Computed values

Task: estimate the r2SCAN+rVV10 result for Si(CH3)3N(CH3)2(ads) on clean Cu(110) (adsorbed as the whole molecule, 0.93 per square nanometre).
Answer: shortest bond from adsorbate N to surface Cu 2.15 Å, maximum adsorption-induced Si–N bond length change 0.070 Å, maximum adsorption-induced C–N bond length change 0.031 Å and maximum adsorption-induced Si–C bond length change -0.011 Å